r2SCAN meta-GGA predicts that the (0001) surface of HfMn6Sn6 [P6/mmm] has a surface energy of 0.8 J/m2.

r2SCAN+rVV10 gives the (211) facet of BiPt<sub>2</sub>Ba<sub>4</sub> [I-42d] a surface energy of 0.5 J/m2.

r2SCAN meta-GGA gives the (11-20) surface of Zn3BeS4 [R3m] a surface energy of 0.5 J/m2.

r2SCAN meta-GGA predicts that the (10-17) facet of Zr<sub>2</sub>CuN<sub>2</sub>S<sub>2</sub> [R3m] has a surface energy of 0.8 J/m2.